DFT results

Within rev-vdW-DF2, AlClI₃ adspecies on the Al termination of CuAl₂(001) (theta phase) (remark: an adsorbate has partly split; some starts fell apart, so it may be short-lived) is found to have a shortest adsorbate-surface Al-Al bond length of 2.62 angstrom, a shortest Cl–Al bond length between adsorbate and surface of 2.30 angstrom, a shortest I–Al bond length between adsorbate and surface of 2.67 angstrom, an Al–Cl bond length in the adsorbate of 2.44 angstrom and a length of the longest Al-I bond within the adsorbed species of 3.12 angstrom.